- Nb3Ag2 (space group P63/mmc): PBEsol (remark: without LO-TO splitting) top zone-centre optical mode 245 cm-1
- N-niobium pentoxide, -3.6% biaxial strain in the (001) plane, other dimensions held: HSE06 computed electronic band gap 3.44 eV [experiment: unstrained Nb2O5 (phase not stated): band gap = 3.4 eV (approximate)]
- Co2Ga3 (space group P-3m1): HSE06 (remark: doubtful: it includes the strain energy of another functional's geometry) E_form -0.02 eV per atom
- Ti3Te (space group Pm-3n), -1% uniaxial strain along [001]: WC computed electronic band gap 0.00 eV
- Mg8Pt4Pd2LiZn (space group P2/m): HSE06 computed electronic band gap 0.00 eV
- ZrScTi2Ni8In4 (space group I4/mmm, No. 139): PET-OMat-S (machine-learned potential) (remark: without LO-TO splitting) top zone-centre optical mode 238 cm-1
- Mg8SeTe7 (space group Pmm2): HSE06 effective mass of electrons 0.21 mₑ
- Al2CuAgO4 (space group P-6m2): r2SCAN lattice constant a 2.863 Å, c-axis length 11.78 Å, density 5.747 g/cc, mean nearest-neighbour (NN) spacing 1.918 Å
- Hf2FeSi (space group Amm2): MACE-MPA-0 (machine-learned potential) isotropic shear modulus μ (Hill approximation) 64.72 GPa, isotropic Young's modulus in the Voigt–Reuss–Hill (VRH) scheme 168.4 GPa, energy relative to the Cmcm phase -13.54 meV/atom, Voigt-Reuss-Hill Poisson ratio ν_VRH 0.301, v_L (polycrystal) 4.548 km s⁻¹, polycrystalline shear wave velocity 2.425 km s⁻¹
- Pt4NiCu3 (space group P4/mmm, No. 123), +1.5% uniaxial strain along [100]: PBEsol density of states within about 0.2 eV of the Fermi energy 0.957 states/eV per atom, spin polarisation of the electronic states near the Fermi level -25.82 %, highest spin moment of any atom 0.789 μ_B, strain-induced change in total energy 1.391 meV/atom, tension-positive uniaxial stress 2.362 GPa
- Hf2ZrNi4Si4 (space group Immm): HSE06 density of states within about 0.4 eV of the Fermi energy 0.239 states/eV per atom
- In6GaSb7 (space group R3): r2SCAN+rVV10 E_form -0.20 eV per atom
- Mg2V2O7 (space group P-1): PBEsol (remark: doubtful) harmonic mean of the directional hole effective masses 2.463 mₑ
- TaTiSi4 (space group P2/c, No. 13), +0.75% biaxial strain in the (100) plane: HSE06 density of states within about 0.4 eV of the Fermi energy 0.229 states/eV per atom, strain-induced change in total energy 1.870 meV/atom, ⟨σ_∥⟩ (tension positive) 2.780 GPa
- LaAl2Si2 (space group P-3m1, No. 164): r2SCAN computed electronic band gap 0.00 eV
- rock-salt cobalt(II) oxide (space group Fm-3m, No. 225), -0.8% biaxial strain in the (110) plane: LDA (remark: not the ground state) magnetic moment per atom 1.21 μ_B/atom
- Ti2PtPdGa2 (space group P-6m2, No. 187): optB88-vdW density of states within about 0.2 eV of the Fermi energy 0.646 states/eV per atom
- WMnFeGa (space group P4222, No. 93): PBEsol atomic volume 12.3 Å3/atom
- ordered SnS1.5Se0.5 (space group C2/m, No. 12): r2SCAN+D3(BJ) atomic volume 23.8 Å3/atom
- Cu2CdSiS4 (space group I-42m, No. 121): GW (G0W0@r2SCAN) computed electronic band gap 1.76 eV [experiment: Cu2CdSiS4 (wurtz-stannite, Pmn21): band gap = 2.45 eV (300 K, indirect)]
- La2CoGa8 (space group P4/mmm), +2% uniaxial strain along [100]: optB88-vdW density of states within about 0.4 eV of the Fermi energy 0.437 states/eV per atom
- Ba2AgLiTe2F2 (space group P-4m2, No. 115), +2.25% shear strain between [001] and [100]: GW (G0W0@HSE06) E_onset (α = 10 μm⁻¹) 4.150 eV, optical reflectivity at a wavelength of 589 nm 15.31 %, index of refraction n for 589 nm light 2.286, k at 589 nm 0.000, index of refraction n for 193 nm light 2.046, k at 193 nm 2.151
- NbWSe5 (space group P21/m, No. 11): PBEsol+DMFT maximum PM-phase persistent d-shell moment 0.122 μ_B, largest instantaneous d-electron local moment 1.684 μ_B, m*/m_band 1.076
- oxygen (space group P42/mnm, No. 136), at 1.5 GPa: HSE06+D3 c-axis length 3.354 Å, density 1.693 g/cc [experiment: O2 (solid) at ambient pressure: density = 1.542 g/cm³ (4.2 K)]